Computed values

compound  symmetry  functional  result
calcium pyroselenite (CaSe<sub>2</sub>O<sub>5</sub>)  Pbcn  r2SCAN + SOC  spin splitting ΔE<sub>VB</sub> 0.00 meV; valence-band spin-splitting strength α<sub>v</sub> 0.00 eV Å; spin splitting Δ<sub>CB</sub> 0.00 meV; k-linear conduction-band spin-splitting coefficient 0.00 eV Å
Ba4BiScTi4O15  Cmmm  r²SCAN  n-type DOS effective mass 2.3 m_0; effective conduction band density of states (300 K) 8.7e+19 cm^-3; CB1–CB2 separation 0.00 eV; hole mass 2.1 m_0; density-of-states mass m<sub>d</sub>* for holes 6.2 m_0; effective valence band density of states (300 K) 3.9e+20 cm^-3